Calculated properties

Formula & Symmetry & System & Method & Calculated band gap E$_{g}$ [eV] \\
\hline
NiAs-type VS & - & at 7.5 GPa & AM05 & 0.00 \\
Bi2AsSe2 & C2/m & - & r²SCAN+D4 & 0.21 \\
hexagonal-diamond Ge & - & +1.5% shear strain between [0001] and [1-100] & HSE06 hybrid DFT & 0.33 \\
Lu$_{2}$Ni$_{4}$InSi$_{3}$ & P$\bar{4}$m2, tetragonal & on the lattice of La2Ni4InSi3 & DFT (PBEsol) & 0.00 \\
C6H12N2S4 & P-1 & at 1 GPa & HSE06+D3(BJ) & 1.19 \\
Rb$_{2}$TeO$_{2}$F$_{4}$ & I4/m, tetragonal & - & evGW@r²SCAN & 8.53 \\
PdPt$_{2}$Si$_{4}$ & R$\bar{3}$m, rhombohedral & - & v2-sregTM & 0.00 \\
V$_{2}$Pt$_{3}$ & Immm, orthorhombic & -3% biaxial strain in the (100) plane & OFR2 & 0.00 \\